Calculated properties

Calculations on the (100) face of LaAu$_{2}$ZnAl (I-4m2, tetragonal) (thickness t = 8.4 Å) with MS-PBEl (remark: doubtful: it includes the strain energy of another functional's geometry) yield a surface energy σ of 1.1 J/m2.
Calculations on the (100) face of Fr$_{2}$WOCl$_{5}$ (I4mm, tetragonal) (thickness t = 14.3 Å) with PET-MAD-S 1.6 (machine-learned potential) yield a surface energy σ of 0.2 J/m2.
With r²SCAN+rVV10, we obtain for the (10-10) face of SrNiO$_{3}$ (P6$_{3}$mc, hexagonal) (thickness t = 4.6 Å) an IP of 4.2 eV.
Calculations on neutral arsenic on the aluminum site (AsAl) (next to 3 As and 1 P) in Al$_{3}$B$_{2}$P$_{3}$As$_{2}$ (R3m, rhombohedral) (periodic cell with 70 atoms) with HSE12s (remark: doubtful) yield a calculated largest energy gap near the Fermi level of 0.791 eV.
With PBEsol+D3, we obtain for a germanium-on-silicon substitution (GeSi) in MgAg$_{2}$SiSe$_{4}$ (I-42m, tetragonal) (1 out of 4) a calculated largest energy gap near the Fermi level of 0.590 eV and a calculated electronic gap between occupied and empty levels of 0.590 eV.
With HSE, we obtain for Y$_{5}$RhAu$_{4}$ (P4/mmm, tetragonal) a density of electronic states g(E) within roughly 0.2 eV on either side of the Fermi level of 0.501 states/eV per atom.
With HSE12s, we obtain for the (100) face of Hf$_{2}$TiN (Immm, orthorhombic) (thickness t = 11.3 Å) a WF of 2.8 eV.
With HSE, we obtain for a cadmium-on-mercury substitution (CdHg) in HgZn$_{2}$Se$_{3}$ (Cc, monoclinic) (1 out of 6) an energy of substitution of -0.9 eV.
With HSE, we obtain for the (100) face of Na$_{3}$CrO$_{4}$ (I-42m, tetragonal) (thickness t = 7.5 Å) (remark: doubtful: it includes the strain energy of another functional's geometry) a surface energy σ of 0.7 J/m2.
With rVV10, we obtain for HfNbS2Te2 (P2/m) a density of electronic states g(E) within roughly 0.2 eV on either side of the Fermi level of 0.567 states/eV per atom, a modulus of rigidity (Hill average) of 21.60 GPa, a Young's modulus (Voigt–Reuss–Hill average) of 54.00 GPa and a Poisson's ratio ν$_{H}$ in the Hill approximation of 0.250.
Calculations on 4H-Ag (P63/mmc) with MS-PBEl yield a calculated band-gap energy of 0.0 eV. When Ag (Fm-3m) is measured, the band gap is 0 eV (a metal, no gap).
Calculations on a lead-on-zirconium substitution (PbZr) in Zr$_{2}$Ti$_{3}$CrN$_{6}$ (P-1, triclinic) (1 out of 4) with HSE (remark: doubtful) yield a highest spin moment of any atom of 2.739 μ_B.